Computed values

crystal & space group & case & theory & strain energy [meV/atom] & average in-plane normal stress (+ tensile, − compressive) [GPa] \\
\hline
SnO$_{2}$ & Pbca, #61 & +1.5% isotropic strain within the (001) plane & r2SCAN & 4.400 & 2.513 \\